First-principles data

Within r2SCAN's bands with HSE06's correction to the gap (with spin-orbit coupling), NaNbTe₂ (space group P6₃/mmc, No. 194) (temperature: 300, doping: 20) is found to have a calculated CBM − VBM energy difference with spin-orbit interaction (negative for overlap) of 0.86 eV.